Crystal  System  Method  Remark  Result
amorphous HfO2 with 6.7 OH per nm²  reaction C7H5O2* + H* → PhCOOH at a full inhibitor layer of benzoic acid (bound by PhCOOH + OH* → C7H5O2* + H2O; 5.0 per nm²), 1.19 nm² cell  r²SCAN+rVV10  this method missed its lab check on layers' densities and losses; one patch of a glass that a learned potential made  activation barrier 0.89 eV; reaction energy (to the adsorbed products) 0.66 eV; reaction energy (to the separated products) 1.83 eV; desorption energy of the gaseous product 1.17 eV
amorphous SiO2 with 4.1×10¹⁴ OH/cm²  reaction O-H* + HfCl4 → O-HfCl3* + HCl at a full inhibitor layer of (dimethylamino)dimethyl(octyl)silane (bound by SiMe2(nOct)(NMe2) + H* → SiC10H23* + C2H7N; 2.8 per nm²), less one molecule per cell,, lateral cell area 1.45 nm², under 10 Pa of gas  transition-state theory on ωB97M-V//r²SCAN+rVV10  not checked against measurements; an unconfirmed saddle; one patch of a glass that a learned potential made; the reference layer relaxed to a lower form; the separated products may be too high; the slab has a lower form; with estimated vibrations  log10 of the net rate per site in s⁻¹, ignoring competing reactions (150 °C) 2.2; log10 of the net rate per site in s⁻¹, ignoring competing reactions (250 °C) 1.8; log10 of the net rate per site in s⁻¹, ignoring competing reactions (350 °C) 1.4
clean Ru(0001)  reaction Al(iBu)3 → Al(iBu)2* + iBu* (Al(iBu)3 = triisobutylaluminium) at a full inhibitor layer of butanethiol (bound by BuSH → C4H9S* + ½ H2; 5.7 per nm²), less one molecule per cell,, lateral cell area 1.57 nm², under 10 Pa of gas  transition-state theory on optB88-vdW//r²SCAN+rVV10  not checked against measurements; from a constrained structure, not a true saddle; the final products' energy is unknown; with estimated vibrations  log10 of the net rate per site in s⁻¹, ignoring competing reactions (150 °C) -41.4; log10 of the net rate per site in s⁻¹, ignoring competing reactions (250 °C) -34.0; log10 of the net rate per site in s⁻¹, ignoring competing reactions (350 °C) -28.9
bare TiN(100)  tris(cyclopentadienyl)lanthanum adsorbed on a full inhibitor layer of aniline (bound by aniline → C6H6N* + ½ H2; 4.5 per nm²), 1.78 nm² cell  rev-vdW-DF2//r²SCAN+rVV10  not checked against measurements; its electronic state is in doubt  molecular adsorption energy (negative if bound) -0.70 eV
bare Cu(100)  reaction [C4H9S]* + Ru(EtCp)2 → EtCp* + [C4H9S]Ru(EtCp) (Ru(EtCp)2 = bis(ethylcyclopentadienyl)ruthenium) at a full inhibitor layer of butanethiol (bound by BuSH → C4H9S* + ½ H2; 5.9 per nm²), 1.01 nm² cell, gas at 10 Pa  transition-state theory on rev-vdW-DF2//r²SCAN+rVV10  not checked against measurements; a surface atom is drawn up, over an unknown barrier; an inhibitor lifts off the surface, over an unknown barrier; crowded by its periodic images; from a constrained structure, not a true saddle; the final products' energy is unknown; with estimated vibrations  log10 of the net rate per site in s⁻¹, ignoring competing reactions (150 °C) -50.2; log10 of the net rate per site in s⁻¹, ignoring competing reactions (250 °C) -40.7; log10 of the net rate per site in s⁻¹, ignoring competing reactions (350 °C) -34.3
clean Mo(110)  reaction [C4H9O3P]H* + MoF6 → [C4H9O3P]MoF5* + HF at a full inhibitor layer of butylphosphonic acid (bound by BuPO3H2 → PC4H10O3* + ½ H2; 5.9 per nm²), less one molecule per cell,, lateral cell area 1.54 nm², under 10 Pa of gas  transition-state theory on rev-vdW-DF2//r²SCAN+rVV10  not checked against measurements; each molecule is taken to wait as the bound ion; from a constrained structure, not a true saddle; the reference layer relaxed to a lower form; the top may be a constrained point on the way into the layer; with estimated vibrations  log10 of the reaction probability per collision (400 °C) -3.9
clean W(110)  reaction ZrCp(NMe2)3 → C11H22N3Zr* + H* (by C-H scission; ZrCp(NMe2)3 = (cyclopentadienyl)tris(dimethylamido)zirconium) at a full inhibitor layer of (dimethylamino)trimethylsilane (bound by SiMe3(NMe2) → SiC5H14N* + ½ H2; 2.0 per nm²), less one molecule per cell,, lateral cell area 1.48 nm², under 10 Pa of gas  transition-state theory on r²SCAN+rVV10  not checked against measurements; an unconfirmed saddle; assumes that the H is carried off; with estimated vibrations  log10 of the net rate per site in s⁻¹, ignoring competing reactions (150 °C) 4.2; log10 of the net rate per site in s⁻¹, ignoring competing reactions (250 °C) 4.1; log10 of the net rate per site in s⁻¹, ignoring competing reactions (350 °C) 4.1
a-Al2O3 with 7.2 F/nm²  bis(ethylbenzene)molybdenum adsorbed, supercell area of 2.22 nm²  r²SCAN+rVV10  one patch of a glass that a learned potential made; the slab has a lower form  change in the cell's dipole moment on adsorption (positive if its positive end points outward) 1.17 e Å; zero-point correction to the adsorption energy 0.05 eV; harmonic entropy of adsorption (250 °C, 1 bar) -199 J/(mol K)
Si0.5Ge0.5(100)-(2×1) slab with one Cl adsorbed on each atom of the surface dimers  reaction Cl* + PH2(tBu) → PH(tBu)* + HCl (PH2(tBu) = (tert-butyl)phosphine), lateral cell area 1.22 nm², under 10 Pa of gas  transition-state theory on r²SCAN+rVV10  this method missed its lab check on sticking probabilities; a lower, reacted state exists; one random arrangement of the alloy  Arrhenius activation energy of the reaction from the adsorbed state (250 °C) 0.73 eV; log10 of the prefactor of the reaction from the adsorbed state in s⁻¹ (250 °C) 13.4; log10 of the rate constant of the reaction from the adsorbed state in s⁻¹ (250 °C) 6.4; log10 of the reverse rate constant in s⁻¹ (250 °C) 12.8; log10 of the reaction probability per collision (250 °C) -9.2
clean Pt(111)  MoO2Cl2 adsorbed on a full inhibitor layer of pyridine (bound by pyridine → C5H4N* + ½ H2; 4.2 per nm²), less one molecule per cell,, supercell area of 1.67 nm²  optB88-vdW//r²SCAN+rVV10  not checked against measurements  molecular adsorption energy (negative if bound) -1.40 eV
amorphous Si3N4 with 4.3 NH2 and 4.3 NH per nm²  reaction [C2H4S2]H* + Ru(EtCp)2 → [C2H4S2]Ru(EtCp)* + EtCpH (Ru(EtCp)2 = bis(ethylcyclopentadienyl)ruthenium) at a full inhibitor layer of 1,2-ethanedithiol (bound by ethanedithiol + NH2* → C2H5S2* + NH3; 3.4 per nm²), less one molecule per cell,, 1.16 nm² cell  ωB97M-V//r²SCAN+rVV10  not checked against measurements; a lower path may exist; its edge-sharing tetrahedra may be unusually reactive; one patch of a glass that a learned potential made; the reference layer relaxed to a lower form; the slab has a lower form  transition-state energy (relative to the separated reactants) 1.27 eV; activation barrier (from the adsorbed state) 2.23 eV